Simulation summary

At the N12 level, GaAl4As5 (space group Imm2) shows a volume of 22 Å³/atom. At the SevenNet-l3i5 (machine-learned potential) level, TaAuAl (space group P63/mmc) shows an arithmetic mean of the Voigt and Reuss shear moduli of 38.01 GPa, a modulus of elasticity (Hill average) of 106.7 GPa, a C11 of 246.7 GPa, a C12 of 183.7 GPa, a C13 of 155.5 GPa and a C33 of 205.5 GPa. According to GGA-PBEsol, Ti3Ga (space group Pm-3m) has a computed energy gap of 0.0 eV. According to MACE-MPA-0 (machine-learned potential), TiPt2 (space group Cmcm) has a ΔH_f of -0.9 eV per atom.